First-principles data

| compound | case | theory | remark | result |
|---|---|---|---|---|
| gaseous AsEt3⁺ | doublet, cation of: triethylarsine | ωB97X-D3(BJ) | - | ZPE correction 5.420 eV |
| gaseous PHBr⁺ | singlet, cation of: bromohydridophosphorus | ωB97X-D3(BJ) | - | ZPE correction 0.241 eV |
| gaseous GaMe2(NEtMe)⁺ | doublet, cation of: (ethylmethylamido)dimethylgallium | ωB97X-D3(BJ) | - | ZPE correction 4.937 eV |
| gaseous IrF3⁻ | quartet, anion of: iridium trifluoride | ωB97X-D3(BJ) | a ground state's spin is unsure | ZPE correction 0.127 eV |
| gaseous CuCp(NH3)⁻ | doublet, anion of: ammine(cyclopentadienyl)copper | ωB97X-D3(BJ) | more diffuse functions might bind the anion more | ZPE correction 3.251 eV |
| gaseous MoCl5(NCO)⁺ | doublet, rearranged, cation of: pentachloro(isocyanato)molybdenum | ωB97X-D3(BJ) | - | ZPE correction 0.555 eV |
| gaseous MoCl(NH2) | name: amidochloromolybdenum | ωB97X-D3(BJ) | - | ZPE correction 0.707 eV; ω_min (harmonic) 93 cm-1; highest harmonic vibrational frequency 3620 cm-1 |
| gaseous LuI⁺ | doublet, cation of: lutetium monoiodide | ωB97X-D3(BJ) | - | ZPE correction 0.015 eV; harmonic vibrational frequency 246 cm-1 |
| gaseous WCl5(SMe2)⁺ | singlet, cation of: pentachloro(dimethyl sulfide)tungsten | ωB97X-D3(BJ) | - | ZPE correction 2.355 eV |
| gaseous CoCl2Br | name: bromodichlorocobalt | ωB97X-D3(BJ) | - | ZPE correction 0.093 eV |
| gaseous Pt(OAc) | name: (acetato)platinum | ωB97X-D3(BJ) | - | ZPE correction 1.387 eV; ω_min (harmonic) 31 cm-1; highest harmonic vibrational frequency 3194 cm-1 |
| gaseous Mo(OH)4 | name: tetrahydroxomolybdenum | ωB97X-D3(BJ) | - | ZPE correction 1.450 eV |
| gaseous MoO2(OH)2⁺ | doublet, cation of: dihydroxodioxomolybdenum | ωB97X-D3(BJ) | - | ZPE correction 0.874 eV; ω_min (harmonic) 217 cm-1; highest harmonic vibrational frequency 3800 cm-1 |
| gaseous P(SiH3)3⁺ | doublet, cation of: tris(silyl)phosphine | ωB97X-D3(BJ) | - | ZPE correction 2.108 eV |
| gaseous Ir(CO)(PF3)⁺ | singlet, cation of: carbonyl(trifluorophosphine)iridium | ωB97X-D3(BJ) | - | ZPE correction 0.554 eV; ω_min (harmonic) 29 cm-1; highest harmonic vibrational frequency 2234 cm-1 |
| gaseous BrF3 | name: bromine trifluoride | ωB97X-D3(BJ) | - | ZPE correction 0.174 eV |
| gaseous Mo(CO)⁻ | quartet, anion of: carbonylmolybdenum | ωB97X-D3(BJ) | a ground state's spin is unsure | ZPE correction 0.188 eV |
| gaseous ZnMe(NHtBu) | name: (tert-butylamido)(methyl)zinc | ωB97X-D3(BJ) | - | ZPE correction 4.725 eV |
| gaseous CdBr2 | name: cadmium dibromide | ωB97X-D3(BJ) | - | ZPE correction 0.042 eV |
| gaseous Ta(NtBu)F⁻ | doublet, anion of: (tert-butylimido)fluorotantalum | ωB97X-D3(BJ) | - | ZPE correction 3.466 eV |
| gaseous BH2(SMe) | name: (methanethiolato)borane | ωB97X-D3(BJ) | - | ZPE correction 1.643 eV; ω_min (harmonic) 56 cm-1; highest harmonic vibrational frequency 3190 cm-1 |
| gaseous ZnMe(SiCl3) | name: methyl(trichlorosilyl)zinc | ωB97X-D3(BJ) | - | ZPE correction 1.138 eV |
| gaseous AlH(NEt2)⁺ | singlet, cation of: (diethylamido)hydridoaluminium | ωB97X-D3(BJ) | - | ZPE correction 3.977 eV |
| gaseous Ge(NMe2)⁺ | singlet, cation of: (dimethylamido)germanium | ωB97X-D3(BJ) | - | ZPE correction 2.247 eV |
| gaseous RhH(PF3)⁻ | doublet, anion of: hydrido(trifluorophosphine)rhodium | ωB97X-D3(BJ) | - | ZPE correction 0.407 eV; ω_min (harmonic) 137 cm-1; highest harmonic vibrational frequency 1527 cm-1 |
| gaseous BHI⁻ | singlet, anion of: hydridoiodoboron | ωB97X-D3(BJ) | - | ZPE correction 0.218 eV |
| gaseous BF3(OMe2)⁺ | doublet, in loosely held pieces, cation of: (dimethyl ether)trifluoroboron | ωB97X-D3(BJ) | - | ZPE correction 2.448 eV |
| gaseous ZrOBr⁺ | singlet, cation of: bromooxozirconium | ωB97X-D3(BJ) | - | ZPE correction 0.100 eV |
| gaseous OPh⁺ | singlet, cation of: phenoxyl radical | ωB97X-D3(BJ) | - | ZPE correction 2.535 eV |
| gaseous WCl2⁺ | quartet, cation of: tungsten dichloride | ωB97X-D3(BJ) | - | ZPE correction 0.064 eV |
| gaseous Ir(NO) | name: nitrosyliridium | ωB97X-D3(BJ) | - | ZPE correction 0.212 eV |
| gaseous SiF3(OCH2CF3) | name: trifluoro(2,2,2-trifluoroethoxy)silane | ωB97X-D3(BJ) | - | ZPE correction 1.597 eV |